Computed values

[r2SCAN] cubic Re7Si6U4 (#229), neutral Si-site vacancy, 34 atoms per supercell: density of states within about 0.4 eV of the Fermi level = 0.908 states/eV per atom
[r2SCAN] D022 VAl3 (I4/mmm), Cd substituting for V, 1 in 9: density of states within about 0.4 eV of the Fermi level = 0.294 states/eV per atom
[HSEsol] orthorhombic BiCaRh (#62): density of states within about 0.4 eV of the Fermi level = 0.454 states/eV per atom
[r2SCAN] SrSi2 (R-3m), neutral Si vacancy (site 1 of 2), 24-atom cell: density of states within about 0.4 eV of the Fermi level = 0.235 states/eV per atom